DFT results

W2O3I2Br2 (space group P1, triclinic) by TM (remark: doubtful: it includes the strain energy of another functional's geometry) -> energy relative to the composition-weighted average of W2O3I4 and W2O3Br4 in their C2/m forms -1.687 meV/atom
W2O3IBr3 (space group Cm, monoclinic) by rev-vdW-DF2 -> energy relative to the composition-weighted average of W2O3I4 and W2O3Br4 in their C2/m forms -10.10 meV/atom